First-principles data

1. In2Al4As5P in P3m1: PET-MAD-S 1.6 (machine-learned potential) bulk modulus 66 GPa
2. orthorhombic CrVB4 in Pmma, cell parameters taken from VWB4: DFT-r2SCAN bulk modulus 203 GPa
3. wolframite-type scandium niobate: DFT-PBEsol bulk modulus 174 GPa
4. cubic Ir3CeB in Pm-3m: SevenNet-l3i5 (machine-learned potential) bulk modulus 198 GPa
5. tetragonal SnIn2MgN4 in I-42m, cell parameters taken from MgIn2GeN4: DFT-r2SCAN bulk modulus 192 GPa
6. tetragonal KHBr2 in I4/mcm: MACE-MPA-0 (machine-learned potential) bulk modulus 12 GPa
7. orthorhombic ordered SrSe0.25Te0.75 in Cmmm: PET-MAD-S 1.6 (machine-learned potential) bulk modulus 37 GPa
8. trigonal strontium astatide in P-3m1, cell parameters taken from CaAt2: rev-vdW-DF2 bulk modulus 21 GPa
9. tetragonal ordered Sn0.5Si6.5Pb in P-42m: DFT-r2SCAN bulk modulus 79 GPa
10. tetragonal Li2CsCl3 in P-4m2: DFT (LDA) bulk modulus 28 GPa
11. A15 RuCr3: DFT-PBEsol bulk modulus 290 GPa
12. Ag8Al in C2/m: PET-OMat-S (machine-learned potential) bulk modulus 89 GPa
13. TaNbInB in P-3m1, on the lattice of TaNbInC: DFT-r2SCAN bulk modulus 195 GPa
14. HfPdRuGa in F-43m: MACE-MPA-0 (machine-learned potential) bulk modulus 178 GPa
15. monoclinic Au2BaSiS3Se in C2, C2 chemical order, 50% hetero-pairs: PET-OMat-S (machine-learned potential) bulk modulus 27 GPa
16. CrTiNbN3 in I4mm: SevenNet-0 (machine-learned potential) (remark: not the ground state) bulk modulus 283 GPa